First-principles data

Mo$_{2}$WTaSe$_{8}$ (space group Imm2, no. 44), aluminum-for-molybdenum substitution, substitution level 1/4 | rVV10 | density of states within about 0.4 eV of the Fermi level: 0.593 states/eV per atom